Simulation summary

formula, symmetry, case, theory, remark, result
Co-Au-Ag compound CoAu2Ag, C2/m, -0.8% uniaxial strain along [100], PET-OMat-S (machine-learned potential), -, strain energy per atom 0.219 meV/atom; σ_uniaxial (tensile > 0) -0.544 GPa
KLaRu2O6, Amm2, +2.4% biaxial strain in the (001) plane, MACE-MPA-0 (machine-learned potential), -, strain energy per atom 11.50 meV/atom; avg. in-plane stress (+ = tension) 6.063 GPa
ordered Mo0.25W0.75Se1.5Te0.5, -, "isolated sheet, +1% uniaxial strain in its plane, at right angles to a shortest lattice vector", PET-OMAD-S (machine-learned potential), -, "strain energy per atom 0.928 meV/atom; σ2D (uniaxial, tensile positive) 0.992 N/m"
rutile SnO2, -, +1% biaxial strain in the (001) plane, rigid-ion Morse (force field), -, strain energy per atom 2.982 meV/atom; avg. in-plane stress (+ = tension) 3.938 GPa
barium strontium tin oxide Ba2SrSn3O9, P4/mmm, +3% biaxial strain in the (001) plane, GGA-PBEsol, -, strain energy per atom 22.27 meV/atom; avg. in-plane stress (+ = tension) 8.365 GPa
SnSiO4, C2, +0.8% uniaxial strain along [010], DFT-LDA, -, strain energy per atom 0.089 meV/atom; σ_uniaxial (tensile > 0) 0.219 GPa
silver sulfide Ag2S, Cmcm, "+2.4% biaxial strain in the (100) plane, other dimensions held", GGA-PBE, -, strain energy per atom 4.444 meV/atom; avg. in-plane stress (+ = tension) 1.168 GPa
titanium tantalum niobium nitride TiTaNbN3, Pmm2, +2% uniaxial strain along [001], PET-MAD-S 1.6 (machine-learned potential), -, strain energy per atom 6.423 meV/atom; σ_uniaxial (tensile > 0) 9.781 GPa
ordered Ge0.75Si0.25, P6_3mc, +1.5% shear strain between [0001] and [1-100], PET-MAD-S 1.6 (machine-learned potential), -, strain energy per atom 0.485 meV/atom; σ_shear 0.509 GPa
VTiCN, R3m, -1.2% uniaxial strain along [0001], PET-OMAD-S (machine-learned potential), -, strain energy per atom 1.645 meV/atom; σ_uniaxial (tensile > 0) -4.743 GPa
InGaNAs, P3m1, +3.6% uniaxial strain along [1-100], GGA-PBE, doubtful: it includes the strain energy of another functional's geometry, strain energy per atom -1.954 meV/atom
niobium bromide NbBr4, C2/m, +1.5% biaxial strain in the (100) plane, DFT-LDA, -, strain energy per atom 1.998 meV/atom; avg. in-plane stress (+ = tension) 0.798 GPa
niobium tungsten sulfide NbWS4, -, "isolated sheet, +2.4% biaxial strain in its plane", MACE-MPA-0 (machine-learned potential), -, "strain energy per atom 14.62 meV/atom; average in-plane stress σ2D (+ tensile, − compressive) 3.040 N/m"
ordered Hf0.5Ti0.5O2, P-42_1m, +2.4% biaxial strain in the (001) plane, GGA-PBEsol, -, strain energy per atom 14.05 meV/atom; avg. in-plane stress (+ = tension) 7.899 GPa
MoSSe, P-6m2, "-2.4% biaxial strain in the (0001) plane, other dimensions held", GFN1-xTB (tight binding), doubtful: it relaxed to a cell whose proportions differ from the given one's by over 8%, strain energy per atom 12.20 meV/atom; avg. in-plane stress (+ = tension) -4.484 GPa
Cr-Ni compound CrNi3, R-3m, -3.6% biaxial strain in the (0001) plane, PET-OMat-S (machine-learned potential), -, strain energy per atom 46.02 meV/atom; avg. in-plane stress (+ = tension) -20.25 GPa
defect chalcopyrite CdAl2S4, -, "+2.4% biaxial strain in the (110) plane, other dimensions held", PET-MAD-S 1.6 (machine-learned potential), -, strain energy per atom 8.583 meV/atom; avg. in-plane stress (+ = tension) 2.375 GPa
ordered In0.5GaAl0.5O3, Cm, +1.5% biaxial strain in the (100) plane, GGA-PBE, -, strain energy per atom 3.599 meV/atom; avg. in-plane stress (+ = tension) 3.450 GPa
niobium tungsten molybdenum selenide NbW2MoSe8, Pmm2, +1.5% uniaxial strain along [001], PBE+D3(BJ), -, strain energy per atom 2.307 meV/atom; σ_uniaxial (tensile > 0) 2.470 GPa
Ti3V2Si3, P63/mcm, -3% biaxial strain in the (10-10) plane, PET-OMAD-S (machine-learned potential), -, strain energy per atom 25.32 meV/atom; avg. in-plane stress (+ = tension) -10.12 GPa
ZrO2, P42/nmc, -1% uniaxial strain along [100], rigid-ion Morse (force field), doubtful: this method may have relaxed the cell to another structure than the given one, strain energy per atom 1.200 meV/atom; σ_uniaxial (tensile > 0) -3.555 GPa
magnesium zinc oxide MgZn5O6, Cm, "+2.4% uniaxial strain along [100], other dimensions held", MACE-MPA-0+D3(BJ) (machine-learned potential), -, strain energy per atom 4.184 meV/atom; σ_uniaxial (tensile > 0) 4.530 GPa
Pt-Cu compound PtCu4, R-3m, "+1.5% biaxial strain in the (0001) plane, other dimensions held", MEAM (force field), -, strain energy per atom 6.889 meV/atom; avg. in-plane stress (+ = tension) 5.506 GPa
SiO2, P6422, +1.5% biaxial strain in the (0001) plane, GGA-PBEsol, -, strain energy per atom 2.509 meV/atom; avg. in-plane stress (+ = tension) 2.114 GPa